DFT results

ZrInTe (space group P4/nmm), P substituting for Te, 1 in 8
functional: LDA
remark: doubtful: it includes the strain energy of another functional's geometry
substitution energy E_sub: 0.42 eV

K2NaIrCl6 (space group I4/m), S substituting for Cl (2-fold site), 1 in 18
functional: PBEsol
substitution energy E_sub: 1.98 eV

intermetallic V₆Mo₂Mn(010) surface (space group No. 12), 6.4 Å film
functional: r2SCAN+rVV10
density of states within about 0.2 eV of the Fermi energy: 1.124 states/eV per atom

Hf2NbC3 (space group P-3m1), neutral Nb-on-Hf antisite, 24-atom cell
functional: HSE06
density of states within about 0.4 eV of the Fermi energy: 0.201 states/eV per atom

MgSe₂ (magnesium selenide) (space group No. 12), (001) facet, 9.7 Å film
functional: LDA
ionization potential: 5.97 eV

InAl₄As₂Sb₃ (space group No. 8)
functional: HSE06
computed minimum direct energy gap: 1.550 eV

intermetallic Ti₄Pd₄Zn(001) surface (space group No. 139), 7.6 Å film
functional: LDA
remark: doubtful: it includes the strain energy of another functional's geometry
γ_surf: 2.15 J m⁻²

MgAgAs-type TiPtGe, Mo-for-Ge substitution, 1 in 8
functional: SevenNet-0+D3(BJ) (machine-learned potential)
substitution energy E_sub: 2.93 eV

Sr₂FeAuO₆ (strontium iron gold oxide) (space group No. 148), Ca-for-Sr substitution, 1 in 6
functional: r2SCAN
remark: not the ground state
net μ_spin per cell: 14.96 μB
maximum local spin moment: 3.815 μB

Cd₂SnS₂Se(11-20) surface (space group No. 156), 9.9 Å film
functional: r2SCAN+D3(BJ)
γ_surf: 0.64 J m⁻²

D019 WCo3 (space group P63/mmc), Li substituting for Co, 1 in 18
functional: r2SCAN
substitution energy E_sub: 1.25 eV

CdAs₂ (cadmium arsenide) (space group No. 14), (001) facet, 8.2 Å film
functional: r2SCAN
γ_surf: 0.47 J m⁻²

VMo₂C₂ (vanadium molybdenum carbide) (space group No. 166)
functional: OFR2
density of states within about 0.2 eV of the Fermi energy: 0.554 states/eV per atom

intermetallic AuIn (space group No. 63)
functional: PBEsol
ΔEf: -0.24 eV atom⁻¹
observed: AuIn (phase not stated): formation enthalpy = -10.8 kcal/mol (298.15 K)

Mn₃N₂ (manganese nitride) (space group No. 123), Zn-for-Mn substitution (5-fold site), 1 in 24
functional: r2SCAN
density of states within about 0.4 eV of the Fermi energy: 0.290 states/eV per atom
spin polarisation of the electronic states near the Fermi level: 0.87 %
net μ_spin per cell: 4.346 μB
maximum local spin moment: 3.604 μB

KNa₂PO₃S (space group No. 8), Sb-for-S substitution, 1 in 4
functional: r2SCAN+D3(BJ)-ATM
computed largest gap near EF: 2.540 eV
computed HOMO-LUMO gap: 0.567 eV